Computed values

crystal  symmetry  system  theory  calculated E_g [eV]
LaSr  -  thin film exposing the (11-20) face, roughly 8 Å in thickness, outermost Sr sites occupied by Ba  PBEsol  0.0
AgCoO2  R-3m  (11-20) surface, 7.1 Å film  r²SCAN  0.3
Ga2Al2P3As  Cm  (010) surface, 7.8 Å film  RPBE  1.8
(11-20) HgMgSeTe surface  R3m  4.4 Å thick film  PBE  2.2